Computed values

[r2SCAN] Mg3B5C (space group P-6m2, #187), spin-orbit: if heavy: logarithmic average phonon frequency ω_log in r2SCAN, including any spin-orbit correction = 65.8 meV, London magnetic penetration depth of the defect-free crystal (r2SCAN plus any SOC correction) = 40 nm, ξ0 (clean limit, r2SCAN + any SOC correction) = 170 nm, relative spread of the superconducting gap over the Fermi surface (r2SCAN, with any SOC correction) = 253 %, λ⟨ω²⟩ (r2SCAN, with any SOC correction) = 2723 meV²
[Boltzmann equation in PET-MAD, on a structure that the potential relaxed and DFT didn't] TiZrHf2HgCaSr2O12 (space group P1, #1), temperature: 300: direction-averaged lattice thermal conductivity at 300 K from the phonon BTE with a machine-learning interatomic potential = 1.83 W/mK, average isotopically pure lattice thermal conductivity at 300 K (BTE, machine-learning potential) = 1.84 W/mK, MLIP-BTE average phonon linewidth normalized by frequency at 300 K = 3.58 %, fractional contribution of the wave-like channel to κph at T = 300 K from the BTE using a machine-learning potential (MLP) = 36.83 %, relative contribution of four-phonon processes to the scattering of heat-carrying modes at 300 K, from the Boltzmann transport equation with a machine-learned potential = 7.7 %, mean free path above which phonons carry half of the heat at 300 K (Boltzmann transport, machine-learned potential) = 4.3 nm
[r2SCAN+U] OsFeCa2O6 (space group Cm, #8): net magnetization = 0.00 μ_B/atom
[r2SCAN+rVV10] Al2SiAs2Se2 (001) surface (space group P-42m, #111) (remark: may be polar): surface formation energy = 0.74 J/m2
[HSE06+D3] RbO2 (space group Immm): calculated smallest valence-to-conduction band separation at the same k-point = 2.67 eV, density ρ = 3.36 g/cc [experiment: RbO2 (I4/mmm): density 3.06 g/cm³]
[r2SCAN] Bi3YO6 (space group Ia-3, #206): calculated E_gap = 2.89 eV
[r2SCAN] Rb4O (space group P2/c, #13): phonon-limited electrical resistivity at 300 K in the lowest-resistivity direction = 13.03 uOhm cm
[r2SCAN+rVV10] PdBa6Te3 (space group P-3m1, #164): density ρ = 4.63 g/cc, energy relative to the most stable decomposition products = 54 meV per atom, E_coh = 3.87 eV/atom, electronic DOS g(EF) = 0.40 per eV per atom